Formula & Case & Functional & Remark & Result \\
\hline
gaseous Ir(EtCp)(cod) & cod: 1,5-cyclooctadiene & PBE0-D3(BJ) & - & shortest center-to-ligand Ir-C distance 2.094 Å; largest Ir-C separation between central Ir and a ligand C 2.285 Å; IAO charge on the central Ir 0.82 e; net Bader charge on the Ir center 0.56 e \\
gaseous Ir(EtCp)(CO)⁺ & doublet, cation of: carbonyl(ethylcyclopentadienyl)iridium & ωB97X-D3(BJ) & - & length of the shortest bond between central Ir and ligand C 1.921 Å; longest Ir–C distance from the central atom to a ligand 2.248 Å; C-Ir-EtCp angle 133 degrees \\
gaseous IrCp(NMe3)⁻ & doublet, rearranged, anion of: (cyclopentadienyl)(trimethylamine)iridium & ωB97X-D3(BJ) & - & shortest iridium–carbon distance 2.172 Å; Ir-N internuclear distance 2.155 Å \\
gaseous Ir(allyl)(CO)3 & name: (allyl)tricarbonyliridium & ωB97X-D3(BJ) & - & length of the shortest bond between central Ir and ligand C 1.924 Å; longest Ir–C distance from the central atom to a ligand 2.187 Å; smallest C–Ir–C bond angle 95 degrees; maximum C-Ir-C angle 107 degrees; smallest C-Ir-allyl angle 107 degrees; largest C-Ir-allyl angle 120 degrees \\
gaseous IrCp(CO) & name: carbonyl(cyclopentadienyl)iridium & ωB97X-D3(BJ) & a ground state's spin is unsure & length of the shortest bond between central Ir and ligand C 1.866 Å; longest Ir–C distance from the central atom to a ligand 2.276 Å; θ(C-Ir-Cp) 140 degrees \\
gaseous IrCp(vtms)(CO) & vtms: vinyltrimethylsilane & PBE0-D3(BJ) & - & shortest center-to-ligand Ir-C distance 1.818 Å; largest Ir-C separation between central Ir and a ligand C 2.301 Å; IAO charge on the central Ir 0.76 e; net Bader charge on the Ir center 0.58 e \\
gaseous IrCp(CO)(N2)⁺ & doublet, cation of: carbonyl(cyclopentadienyl)(dinitrogen)iridium & ωB97X-D3(BJ) & - & length of the shortest bond between central Ir and ligand C 1.927 Å; longest Ir–C distance from the central atom to a ligand 2.237 Å; central atom–ligand distance d(Ir–N) 2.039 Å; θ(C-Ir-Cp) 131 degrees; angle subtended at Ir by C and N 95 degrees; Cp(centroid)–Ir–N angle 133 degrees \\
gaseous IrCp(C2Me2)⁻ & doublet, anion of: (2-butyne)(cyclopentadienyl)iridium & ωB97X-D3(BJ) & - & length of the shortest bond between central Ir and ligand C 1.987 Å; longest Ir–C distance from the central atom to a ligand 2.317 Å; C2Me2-Ir-Cp angle 180 degrees \\